Simulation summary

Formula  Symmetry  Case  Theory  Remark  Surface energy [J/m2]
Sn6Ni4Y(0 0 1) surface  I-42m, tetragonal  thickness t = 9.3 Å  DFT-r2SCAN  -  0.59
Sc5AuCu4  P4/mmm  (101) surface, 12.7 Å film  DFT-HSE06  doubtful: it includes the strain energy of another functional's geometry  1.52
PtSrBa(11-20) surface  P3m1, trigonal  thickness t = 4.4 Å  HSE03  doubtful: it includes the strain energy of another functional's geometry  0.49
AlBN2  P-4m2  (100) surface, 9.8 Å film  DFT-r2SCAN  -  2.00
Bi4Ni(1 0 0) surface  P4/nbm, tetragonal  thickness t = 13.0 Å  SevenNet-0 (machine-learned potential)  -  0.29
Zr3Rh2NiGa3  P-62m  (10-10) surface, 18.5 Å film  DFT-r2SCAN  -  2.08
ZnPt2MgSr(1 0 0) surface  I-4m2, tetragonal  thickness t = 8.3 Å  rMS-RPBEl  doubtful: it includes the strain energy of another functional's geometry  0.99
Ni3Co(10-10) surface  R-3m, rhombohedral  thickness t = 4.2 Å  DFT-r2SCAN  -  2.51